Calculated properties

[DFT-PBEsol] HfRe2S3Se3, isolated sheet: ΔEf = -0.80 eV per atom
[DFT-PBEsol] TiSiO4 (Imm2), (110) slab, 4.9 Å thick: specific surface energy = 1.28 J m⁻²
[HSE06@PBE] InAlO3 (P6_3/mmc): theoretical bandgap = 4.01 eV
[DFT (r2SCAN)] HfZr3CN3 (R3m), neutral antisite Hf on the Zr sublattice (Hf_Zr) (site 3 of 3), periodic cell with 32 atoms: average outward movement of the atoms coordinating the defect site = -0.026 angstrom, largest displacement magnitude among host-lattice atoms = 0.031 angstrom
[DFT-PBEsol] W2CO (P3m1): average volume per atom = 12.0 Å³/atom
[DFT-PBE] InAlNSb (R3m), Si atom occupying a N lattice site (Si_N), 1 out of 7: average DOS within approximately ±0.4 eV of the Fermi level = 0.210 states/eV per atom
[DFT-PBEsol] SrAg4AsSb (R3m), Si atom occupying an As lattice site (Si_As), 1 out of 4: a = 4.586 angstrom, c-axis lattice parameter = 24.58 angstrom, average distance from the dopant site to its 4 nearest neighbors = 2.597 angstrom, volume change per atom = 0.025 %
[DFT (r2SCAN)] Ti2NbTa2C5 (Cm), neutral missing Ti atom (v_Ti) (site 2 of 2), periodic cell with 30 atoms: average DOS within approximately ±0.4 eV of the Fermi level = 0.244 states/eV per atom
[DFT-PBEsol] TiNb3Ru6Al2 (P-3m1), (10-10) slab, 7.5 Å thick: average nearest-neighbor distance ⟨dNN⟩ = 2.536 angstrom, film thickness (nucleus to nucleus) = 6.073 angstrom, minimum atomic pair distance r_min = 2.484 angstrom
[AM05] ZrSnO4 (Pmma): me* = 0.98 m_e
[DFT (LDA)] MgGeNSb (P3m1), neutral N self-interstitial (N_i), 36-atom supercell, referenced to the pure elements (remark: doubtful: it includes the strain energy of another functional's geometry): defect formation enthalpy ΔHf = 0.49 eV
[DFT-PBE] YTaC2 (R-3m), (10-10) slab, 5.6 Å thick (remark: doubtful: it includes the strain energy of another functional's geometry): specific surface energy = 3.02 J m⁻²
[PBEsol+D3(BJ)] ordered InTe0.25Se0.5S0.25 (Pm), isolated sheet, layer number N = 1: hole conductivity effective mass (directional harmonic mean) = 0.261 m_e
[DFT-PBE] ZrB12 (Fm-3m), (001) slab, 11.1 Å thick: workfunction = 5.24 eV
[DFT (LDA)] B20 CoSi, (001) slab, 6.6 Å thick: specific surface energy = 2.35 J m⁻²
[DFT-PBE] NiFe (R-3m), neutral Fe-on-Ni antisite, 32-atom cell, Ni-rich: defect formation enthalpy ΔHf = 0.17 eV
[PET-OMat-S+D3(BJ) (machine-learned potential)] ordered Cd0.5Hg0.5Cl2 (C2/m): modulus of rigidity (Hill average) = 7.73 GPa, E_VRH = 20.61 GPa, Poisson's ratio (Hill) = 0.333
[PBE+D3] ordered Mg0.25Zn0.75S0.75Se0.25 (Cm), (010) slab, 5.8 Å thick: EA = 3.05 eV
[DFT (r2SCAN)] ordered Hf0.5Zr0.5S2 (Pc): theoretical bandgap = 1.35 eV
[DFT (LDA)] Mg3CdCu8 (P-4m2), neutral Cu vacancy (site 1 of 2), 24-atom cell: average DOS within approximately ±0.4 eV of the Fermi level = 0.357 states/eV per atom
[DFT (LDA)] Ru (Fm-3m), (001) surface, 3.7 Å film: average nearest-neighbor distance ⟨dNN⟩ = 2.471 angstrom, film thickness (nucleus to nucleus) = 1.616 angstrom, minimum atomic pair distance r_min = 2.471 angstrom
[DFT (r2SCAN)] ordered Hf0.5Zr0.5TiN (Cmmm), neutral Ti self-interstitial (Ti_i), periodic cell with 24 atoms: average DOS within approximately ±0.4 eV of the Fermi level = 0.539 states/eV per atom
[DFT (LDA)] Re3S4Cl (P-1), sheet, 1 layer: EA = 5.49 eV
[DFT-PBEsol] Ca2PbO4 (Pbam), (010) slab, 14.6 Å thick: VBM depth below vacuum = 5.13 eV